DFT results

When the O_N-O_i complex in β-Si3N4 (P6_3/m, No. 176) (charge 0, spin 1/2, on the N site with 3 Si at a mean 1.73 Å, about Cs symmetry, nucleus: N with 3 Si at 1.77 Å, 2.22 Å from the atom with the most spin) is calculated with HSE06, the ¹⁴N Fermi contact hyperfine constant is 20.6 MHz, the ¹⁴N dipolar HFCC A_dip (A∥ = A_iso + 2A_dip) is 15.8 MHz, the C_Q(¹⁴N) is -0.57 MHz, the asymmetry of the EFG tensor is 0.54, the net unpaired spin inside the atomic Voronoi polyhedron is 0.282 electrons and the integrated s spin density inside the atomic PAW sphere is 0.011 electrons.